Computed values

reaction CH$_{3}$OH* → CH$_{2}$OH* + H* on Mo(110) with 1.1 toluene per nm² preadsorbed, slab cell with a surface area of 1.75 nm²; harmonic transition-state theory on optB88-vdW//rev-vdW-DF2 (remark: the same calculation in rev-vdW-DF2 missed its lab check on clean surfaces' barriers; any barrier to entering the layer is left out); log10 γ (reaction probability per gas-phase collision with the surface, no blocking by the layer, 300 °C) -3.1
the reaction HCHO* → CH2* + O* on Ir(111) precovered with 3.1 acac per nm², 1.61 nm² cell, acac: acetylacetonate; harmonic transition-state theory on rev-vdW-DF2 (remark: this method missed its lab check on clean surfaces' barriers; the layer has a lower arrangement that the search missed; the barrier may be too high, as the path starts above the reactants' lowest state; the search may have missed a lower arrangement of the layer); log10 γ (reaction probability per gas-phase collision with the surface, no blocking by the layer, 300 °C) -10.6
step CH$_{3}$CH$_{2}$OH* → CH$_{3}$CH$_{2}$O* + H* on COD-precovered Ru(0001) (1.3 COD/nm²), 1.59 nm² cell, cod: 1,5-cyclooctadiene; harmonic transition-state theory on RPBE//rev-vdW-DF2 (remark: any barrier to entering the layer is left out); log10 γ (reaction probability per gas-phase collision with the surface, no blocking by the layer, 300 °C) -10.3
chd(ads) → cyclo[CH$_{2}$CHCHCHCHCH](ads) + H(ads) on Cl-precovered Rh(111) (6.0 Cl per nm²), 1.01 nm² cell, chd: 1,3-cyclohexadiene; harmonic transition-state theory on RPBE//rev-vdW-DF2 (remark: the layer rearranges into a higher form than its reference, and a lower one may exist; any barrier to entering the layer is left out; may be too fast, as any rise to the separated fragments isn't counted); log10 γ (reaction probability per gas-phase collision with the surface, no blocking by the layer, 300 °C) -17.0